Calculated properties

Sc_i in Si-I (charge +1, spin 1, about C3v symmetry, nucleus: Si with 4 Si at 2.34 to 2.45 Å and 1 Sc at 2.82 Å, 2.82 Å from the atom with the most spin, mean of 3 alike) was studied in DD-PBE0 on HSE06 geometries (remark: the ground state is unsure), where its atomic spin population (Voronoi partitioning) equals 0.099 electrons.